O5RbRuSr2 (Immm) | r²SCAN | electron mass (along a): 1.3 m_e | electron mass (along c): 19 m_e | electron mass (along b): 34 m_e
Ba2GeSe4 (P2_1/m) | r2SCAN+rVV10 | electron mass (along b): 0.32 m_e | electron mass (at 24° from c): 0.52 m_e | electron mass (at 24° from the normal to the bc plane): 1.8 m_e